{"compound": "InGaZnO₄ in a low-density amorphous state at 4.75 g/cm³", "system": "Ga atom (bonded to 4 O; 3.33 Å from the defect) at an O vacancy (charge +2; the missing O was bonded to 1 In, 1 Ga and 1 Zn; nearest metals Zn at 2.0 Å, In at 2.3 Å, Ga at 2.9 Å, Zn at 3.2 Å and Ga at 3.3 Å)", "method": "r2SCAN meta-GGA", "remark": "such values missed their lab check; a learned potential made the glass", "⁷¹Ga quadrupole coupling constant (C_Q) [MHz]": 13.9, "asymmetry η_Q of the quadrupole coupling tensor": 0.66}